| formula | system | method | remark | result |
|---|---|---|---|---|
| gaseous TiCl3I | name: trichloroiodotitanium | ωB97X-D3(BJ) | - | q_Hirshfeld(Ti) 0.36 e; Hirshfeld partial charge on each chlorine atom -0.11 e; q_Hirshfeld(I) -0.03 e |
| gaseous Ti(OEt)2 | name: diethoxotitanium | ωB97X-D3(BJ) | - | q_Hirshfeld(Ti) 0.46 e; Hirshfeld charge on each ethoxo ligand -0.23 e; Hirshfeld spin population ρ_spin(Ti) 1.96; Hirshfeld spin population on each ethoxo ligand 0.02 |
| gaseous TiCl3(NEtMe)⁻ | doublet, anion of: trichloro(ethylmethylamido)titanium | ωB97X-D3(BJ) | - | q_Hirshfeld(Ti) 0.30 e; Hirshfeld partial charge on each chlorine atom -0.34 e; Hirshfeld charge on the NEtMe ligand -0.26 e; Hirshfeld spin population ρ_spin(Ti) 0.90; integrated spin density on each Cl atom (Hirshfeld partitioning) 0.03; NEtMe spin population (Hirshfeld) 0.02 |
| gaseous TiPhCl3⁻ | doublet, anion of: trichloro(phenyl)titanium | ωB97X-D3(BJ) | - | q_Hirshfeld(Ti) 0.32 e; Hirshfeld charge on the phenyl ligand -0.38 e; minimum Hirshfeld charge on a single Cl atom -0.32 e; max. Hirshfeld charge on one Cl atom -0.29 e; Hirshfeld spin population ρ_spin(Ti) 0.89; Hirshfeld spin population on the phenyl ligand 0.04 |
| gaseous TiO(OH)2⁺ | doublet, cation of: dihydroxooxotitanium | ωB97X-D3(BJ) | - | q_Hirshfeld(Ti) 1.08 e; Hirshfeld charge of the monatomic O ligand on the Ti center -0.08 e; net charge of each hydroxo group from Hirshfeld population analysis 0.00 e; Hirshfeld spin population ρ_spin(Ti) -0.03; net Hirshfeld spin population at the lone O ligand of the central Ti 0.95; net Hirshfeld spin on each coordinated OH group 0.04 |
| gaseous TiCpCl2⁻ | triplet, anion of: dichloro(cyclopentadienyl)titanium | ωB97X-D3(BJ) | - | q_Hirshfeld(Ti) 0.16 e; Hirshfeld charge on the Cp ligand -0.33 e; Hirshfeld partial charge on each chlorine atom -0.41 e; Hirshfeld spin population ρ_spin(Ti) 1.72; Cp spin population (Hirshfeld) 0.18; integrated spin density on each Cl atom (Hirshfeld partitioning) 0.05 |
| gaseous TiCl3(NMe2)⁺ | doublet, cation of: trichloro(dimethylamido)titanium | ωB97X-D3(BJ) | - | q_Hirshfeld(Ti) 0.53 e; Hirshfeld partial charge on each chlorine atom -0.02 e; partial charge of the N(CH₃)₂ ligand by Hirshfeld partitioning 0.53 e; Hirshfeld spin population ρ_spin(Ti) 0.02; integrated spin density on each Cl atom (Hirshfeld partitioning) 0.02; Hirshfeld spin pop. on NMe2 0.93 |
| gaseous TiCl(OMe)2 | name: chlorodimethoxotitanium | ωB97X-D3(BJ) | - | q_Hirshfeld(Ti) 0.58 e; q_Hirshfeld(Cl) -0.26 e; stockholder (Hirshfeld) charge per MeO ligand -0.16 e; Hirshfeld spin population ρ_spin(Ti) 0.99; Hirshfeld spin population ρ_spin(Cl) 0.01; spin population on each methoxido ligand from Hirshfeld analysis 0 |
| gaseous TiHCl⁻ | quartet, anion of: chlorohydridotitanium | ωB97X-D3(BJ) | a ground state's spin is unsure | q_Hirshfeld(Ti) -0.26 e; q_Hirshfeld(H) -0.29 e; q_Hirshfeld(Cl) -0.45 e; Hirshfeld spin population ρ_spin(Ti) 2.91; Hirshfeld spin population ρ_spin(H) 0.03; Hirshfeld spin population ρ_spin(Cl) 0.06 |
| gaseous TiF4(OH2)⁻ | doublet, in loosely held pieces, anion of: aquatetrafluorotitanium | ωB97X-D3(BJ) | - | q_Hirshfeld(Ti) 0.49 e; minimum Hirshfeld charge on a single F atom -0.35 e; max. Hirshfeld charge on one F atom -0.33 e; Hirshfeld spin population ρ_spin(Ti) 0.91; integrated spin density on each F atom (Hirshfeld partitioning) 0.02 |
| gaseous Ti(SH)2 | name: bis(sulfanyl)titanium | ωB97X-D3(BJ) | - | q_Hirshfeld(Ti) 0.42 e; stockholder (Hirshfeld) charge on each SH fragment -0.21 e; Hirshfeld spin population ρ_spin(Ti) 1.95; Hirshfeld spin population on each sulfanyl ligand 0.03 |
| gaseous TiOBr⁺ | singlet, cation of: bromooxotitanium | ωB97X-D3(BJ) | - | q_Hirshfeld(Ti) 1.16 e; q_Hirshfeld(O) -0.22 e; q_Hirshfeld(Br) 0.07 e |
| gaseous Ti(NMe2)2(OH) | name: bis(dimethylamido)(hydroxo)titanium | ωB97X-D3(BJ) | - | q_Hirshfeld(Ti) 0.49 e; Hirshfeld fragment charge of each dimethylamide ligand -0.13 e; hydroxo ligand Hirshfeld charge q(OH) -0.23 e; Hirshfeld spin population ρ_spin(Ti) 0.99; Hirshfeld spin on each dimethylamide ligand 0.00; Hirshfeld spin density on the hydroxide ligand 0.01 |
| gaseous TiCp(OMe)⁺ | doublet, cation of: (cyclopentadienyl)(methoxo)titanium | ωB97X-D3(BJ) | - | q_Hirshfeld(Ti) 0.78 e; Hirshfeld charge on the Cp ligand 0.27 e; charge on the MeO ligand from Hirshfeld population analysis -0.05 e; Hirshfeld spin population ρ_spin(Ti) 0.97; Cp spin population (Hirshfeld) 0.04; methoxido ligand spin population from Hirshfeld analysis -0.01 |
| gaseous Ti(NMe2)2 | name: bis(dimethylamido)titanium | ωB97X-D3(BJ) | - | q_Hirshfeld(Ti) 0.33 e; Hirshfeld fragment charge of each dimethylamide ligand -0.17 e; Hirshfeld spin population ρ_spin(Ti) 1.90; Hirshfeld spin on each dimethylamide ligand 0.05 |
| gaseous TiF2(OH)⁺ | singlet, cation of: difluoro(hydroxo)titanium | ωB97X-D3(BJ) | - | q_Hirshfeld(Ti) 1.22 e; Hirshfeld partial charge on each fluorine atom -0.13 e; hydroxo ligand Hirshfeld charge q(OH) 0.04 e |